| crystal | case | method | remark | result |
|---|---|---|---|---|
| m-HfO<sub>2</sub> | complex formed by a N dopant on an O site and an Al dopant on a Hf site, charge +1, spin 1/2, on the O site with 3 Hf at a mean 2.08 Å, about C1 symmetry, nucleus: O with 3 Hf at 2.05 to 2.13 Å, 2.64 Å from the atom with the most spin | PBEsol on HSE06 geometries | this charge is never the stable one; the sign means little, as η is near 1 | ¹⁷O quadrupole coupling constant -0.74 MHz |
| wurtzite Al<sub>0.75</sub>Sc<sub>0.25</sub>N containing 8.33 at.% boron relative to total cations | (0001) film, in-plane biaxial strain 0%, a single quasi-random Al<sub>32</sub>Sc<sub>12</sub>B<sub>4</sub>N<sub>48</sub> configuration | r2SCAN+rVV10 | not checked against measurements | ε<sub>11</sub>^S (static, ⊥ c) 9.71; static dielectric constant parallel to c at constant strain, ε<sub>∥</sub>^S 12.14 |
| amorphous In-Ga-Zn oxide (In:Ga:Zn = 1:4:1) | H on metal at an O vacancy holding one H (charge -1; with two electrons trapped on metals) | DFT-r2SCAN | such values missed their lab check, which had only other elements; a learned potential made the glass; some sites may ionize in a larger cell; some sites include a lasting rearrangement of the glass; most sites are probably less stable than at charge +1 | mean abs(C_Q) for ²H over 6 sites 0.074 MHz; min abs(C_Q) for ²H over 6 sites 0.059 MHz; highest absolute value of C_Q(²H) across 6 sites 0.086 MHz; 1σ scatter of absolute ²H C_Q values over 6 sites 0.009 MHz |
| otherwise unpassivated Ge(001)-(2×1) | reaction Cl* + H* → HCl(g) (recombinative desorption) at the two atoms of one dimer (Ge-Cl and Sn-H), 2.56 nm² surface cell | r2SCAN+rVV10 | - | ZPE correction to the barrier -0.08 eV; ΔE<sub>ZPE</sub> of the reaction, with the products at infinite separation -0.03 eV |